Computed values

According to r²SCAN+rVV10, SiF$_{4}$ on Si(100)-(2×1) bearing a NH$_{2}$–H pair on every dimer in the same-side (non-alternating) arrangement along the row (non-dissociative adsorption, θ = 0.85 nm⁻²) (remark: not checked against measurements) has a binding energy to the surface (negative if bound) of -0.66 eV. At the rev-vdW-DF2 level, ZrCp2Me2 adsorbed on bare Cu(111) (non-dissociative adsorption, θ = 1.14 nm⁻²) (remark: the same calculation in r2SCAN+rVV10 missed its lab check) shows a binding energy to the surface (negative if bound) of -0.73 eV. According to RPBE-D3//r²SCAN+rVV10, BuNH2 adsorbed on amorphous SiO2 with 4.1 Si-CH3 per nm² (non-dissociative adsorption, θ = 0.69 nm⁻²) (remark: not checked against measurements; one small patch, and a learned potential made the glass) has a binding energy to the surface (negative if bound) of -0.64 eV. At the vdW-DF2 level, SiMe4 adsorbed on bare NiSi(010), in the setting Pnma, whose b is the shortest axis (non-dissociative adsorption, θ = 0.89 nm⁻²) (remark: not checked against measurements; the thin slab distorts; the surface is metastable, as it has a lower form) shows a binding energy to the surface (negative if bound) of -0.34 eV.